DFT results

We ran DFT-r2SCAN on cubic BaF2 (Fm-3m) (-1.6% biaxial strain in the (110) plane) and found that its energy relative to the unstrained cell is 3.874 meV/atom and its mean in-plane stress, positive in tension is -1.672 GPa.
When As4Se3Te3 (Cm) (-3% biaxial strain in the (100) plane) is calculated with rMS-RPBEl, the calculated band gap is 0.52 eV. In experiments on unstrained As2Se1.5Te1.5 (alloy, amorphous), the optical gap is 0.94 eV (optical absorption edge).
When Al1 Cu2 In1 O4 (P2/m) is calculated with vdW-DF-C09, the energy of formation is -1.67 eV per atom.
We ran PET-OMat-S+D3(BJ) (machine-learned potential) on Ba1 Li2 S2 (P-3m1) and found that its mean lattice thermal conductivity at 300 K is 4.056 W/(m K), its lattice thermal conductivity across the c axis at 300 K is 3.528 W/(m K), its lattice thermal conductivity along the c axis at 300 K is 5.113 W/(m K) and its mean lattice thermal conductivity at 300 K with a single isotope of each element is 4.091 W/(m K).
We ran DFT (LDA) on Cd2 Hg1 S2 Te1 (Imm2) ((010)-plane biaxial strain: +3%) and found that its lowest optical phonon at the zone centre (negative if imaginary) is 30.24 cm⁻¹.
When Br1 I2 Lu1 (P2_1/m) is calculated with r2SCAN+D3(BJ), the mean electron mass is 0.85 electron masses.
When chalcopyrite ZnGeSb2 ((001)-plane biaxial strain: -1.5%) is calculated with PET-OMAD-S (machine-learned potential), the volume is 27.7 Å³ per atom.
When ScAlSi (P-62m) is calculated with DFT-PBEsol (remark: without LO-TO splitting), the top optical phonon is 357 cm⁻¹.